According to SOGGA11, Heusler SnRu2Hf has a density of states within about 0.2 eV of the Fermi level of 0.126 states/eV per atom.
According to PBEsol, GaCo2Ge [Fm-3m] has a lowest optical phonon at the zone centre (negative if imaginary) of 188.1 cm⁻¹.
According to LDA, Y4Te3SeS3 [C2] has a mean electron effective mass of 0.30 m_e.
At the PBEsol level, GaInLi2Te4 [I-4] (at 8 GPa) shows a volume of 26 Å³/atom.
According to PBEsol, CdZnGeSe4 [I-4] (+2.4% uniaxial strain along [100]) has a volume of 25 Å³/atom.
According to MACE-MPA-0 (machine-learned potential), LiNi2Au9 [P-3m1] (on the lattice of LiPd2Au9) (remark: without LO-TO splitting) has a highest zone-center phonon frequency of 236 cm-1.
At the LDA level, Be3HgS2Se2 [Pmm2] (+0.8% biaxial strain in the (001) plane) shows a volume of 18 Å³/atom.
According to r2SCAN, AlLi2BaS4 [I222] (on the lattice of BaAg2AlS4) (remark: doubtful) has an electron-phonon coupling constant λ of 0.850 and an electrons' mean free path at 300 K of 1.575 nm.
According to r2SCAN, Ni4CaS8 [R-3m] has a volume of 20 Å³/atom.
At the HSE06 level, Zn2AgMgSe4 [I-42m] shows a lowest optical phonon at the zone centre (negative if imaginary) of 53.47 cm⁻¹.
At the PBEsol level, K2LaBiTe4 [P2/m] shows a lowest optical phonon at the zone centre (negative if imaginary) of 32.58 cm⁻¹, a mean electronic relative permittivity of 8.367 and a long-wavelength refractive index (mean over directions) of 2.893.
According to B3LYP, ordered MgS0.5Te0.5 [P3m1] has a theoretical smallest direct gap of 2.818 eV.